Simulation summary

| Formula | Space group | System | Functional | Result |
|---|---|---|---|---|
| NbIr | #123 | substitutional Sb on the Nb site, 1-in-16 replacement | r2SCAN-L | density of states within about 0.4 eV of the Fermi level 0.779 states/eV per atom |
| (001) ZrPdSb surface | #62 | slab thickness = 7.9 Å | r2SCAN+SOC | density of states within about 0.2 eV of the Fermi level 0.688 states/eV per atom |